Computed values

Calculations on α-NiS [P63/mmc, No. 194] (biaxially strained by +1% in the (0001) plane) with DFT (PBEsol) yield a relative change in the (0001) interplanar spacing of -0.909 %.

With PBE+D3(BJ), we obtain for Mo2SSe3 [P-6m2, No. 187] (biaxially strained by -0.75% in the (0001) plane) a relative change in the (0001) interplanar spacing of 0.288 %.

With DFT (PBEsol), we obtain for VAl [P-6m2, No. 187] (biaxially strained by +1.5% in the (0001) plane) a relative change in the (0001) interplanar spacing of -0.601 %.

With DFT (PBEsol), we obtain for Ga4InAs2Sb3 [R3m, No. 160] (biaxially strained by +1% in the (0001) plane) a relative change in the (0001) interplanar spacing of -0.497 %.

Calculations on In2Sc2YN5 [R3m, No. 160] (biaxially strained by -1.5% in the (0001) plane) with DFT (PBE) yield a relative change in the (0001) interplanar spacing of 0.789 %.

With DFT (PBE), we obtain for Al7As4Sb3 [R3m] (-4.5% biaxial strain in the (0001) plane) a relative change in the (0001) interplanar spacing of 2.387 %.

With DFT (PBEsol), we obtain for FeMgO2 [R-3m, No. 166] (biaxially strained by -0.8% in the (0001) plane) a relative change in the (0001) interplanar spacing of 0.622 %.

With r2SCAN+D3(BJ), we obtain for SnGeSSe3 [P3m1, No. 156] (biaxially strained by -2.4% in the (0001) plane) a relative change in the (0001) interplanar spacing of 1.659 %.

Calculations on Ga4PAs2Sb [R3m, No. 160] (biaxially strained by +2% in the (0001) plane) with DFT (PBEsol) yield a relative change in the (0001) interplanar spacing of -0.938 %.

Calculations on Sn2S2SeTe [P3m1, No. 156] (biaxially strained by +0.75% in the (0001) plane) with PBE+D3(BJ) yield a relative change in the (0001) interplanar spacing of -0.640 %.

With PBE+D3(BJ), we obtain for AlGaSeS [P3m1, No. 156] (biaxially strained by +2.4% in the (0001) plane) a relative change in the (0001) interplanar spacing of -1.339 %.

Calculations on SnSi4C5 [P3m1, No. 156] (biaxially strained by -0.8% in the (0001) plane) with DFT (PBEsol) yield a relative change in the (0001) interplanar spacing of 0.203 %.

Calculations on Fe3Zr2Ge [P63/mmc, No. 194] (biaxially strained by -3.6% in the (0001) plane) with DFT-LDA yield a relative change in the (0001) interplanar spacing of 3.259 %.

With DFT (PBE), we obtain for Ca2SiCO6 [R32, No. 155] (biaxially strained by +2.4% in the (0001) plane) a relative change in the (0001) interplanar spacing of -2.570 %.

Calculations on Nb2C [P-3m1] (+2.4% biaxial strain in the (0001) plane) with DFT (PBEsol) yield a relative change in the (0001) interplanar spacing of -1.477 %.

With DFT (PBEsol), we obtain for CoNaCs2F6 [R-3m, No. 166] (biaxially strained by -0.5% in the (0001) plane) a relative change in the (0001) interplanar spacing of 0.368 %.

Calculations on h-BN [P63/mmc, No. 194] (biaxially strained by +0.75% in the (0001) plane) with rev-vdW-DF2 yield a relative change in the (0001) interplanar spacing of 0.129 %.

With rev-vdW-DF2, we obtain for ScGe2SbTe5 [P3m1, No. 156] (biaxially strained by +3% in the (0001) plane) a relative change in the (0001) interplanar spacing of -2.424 %.

With DFT (PBEsol), we obtain for TaScP2 [P-3m1, No. 164] (biaxially strained by +2% in the (0001) plane) a relative change in the (0001) interplanar spacing of -1.651 %.

With DFT (PBE), we obtain for AlSbO4 [P3121, No. 152] (biaxially strained by -3% in the (0001) plane) a relative change in the (0001) interplanar spacing of 1.185 %.

With DFT (PBEsol), we obtain for 2H-SiC (biaxially strained by -0.75% in the (0001) plane) a relative change in the (0001) interplanar spacing of 0.160 %.

Calculations on Mo2WNb2 [R-3m, No. 166] (biaxially strained by -2% in the (0001) plane) with r2SCAN meta-GGA yield a relative change in the (0001) interplanar spacing of 2.672 %.

Calculations on FeRuBi2O6 [R3, No. 146] (biaxially strained by +1.2% in the (0001) plane) with DFT (PBE) (remark: not the ground state) yield a relative change in the (0001) interplanar spacing of -1.774 %.

With PBE+D3(BJ), we obtain for beta-GaSe (biaxially strained by +2% in the (0001) plane) a relative change in the (0001) interplanar spacing of -1.144 %.

With DFT (PBEsol), we obtain for NbTaLi2O6 [R-3, No. 148] (biaxially strained by -1.5% in the (0001) plane) a relative change in the (0001) interplanar spacing of 1.102 %.

Calculations on Al10Cu4Ru [R-3m, No. 166] (biaxially strained by +1.6% in the (0001) plane) with DFT (PBEsol) yield a relative change in the (0001) interplanar spacing of -1.189 %.

Calculations on α-AlAsO4 (biaxially strained by +2% in the (0001) plane) with DFT (PBE) yield a relative change in the (0001) interplanar spacing of -0.895 %.

Calculations on Ni3PtSi4 [R3, No. 146] (biaxially strained by -3% in the (0001) plane) with DFT (PBEsol) yield a relative change in the (0001) interplanar spacing of 4.130 %.

Calculations on AlInPSb [R3m, No. 160] (biaxially strained by +2% in the (0001) plane) with DFT-LDA yield a relative change in the (0001) interplanar spacing of -1.139 %.

Calculations on corundum-type Rh2O3 (biaxially strained by +2% in the (0001) plane) with DFT (PBE) yield a relative change in the (0001) interplanar spacing of -2.394 %.

With DFT (PBEsol), we obtain for Cd2SrAs2 [P-3m1, No. 164] (biaxially strained by +2.4% in the (0001) plane) a relative change in the (0001) interplanar spacing of -1.693 %.

With PBE+D3(BJ), we obtain for sulphotsumoite (Bi3Te2S) (biaxially strained by -0.8% in the (0001) plane) a relative change in the (0001) interplanar spacing of 0.958 %.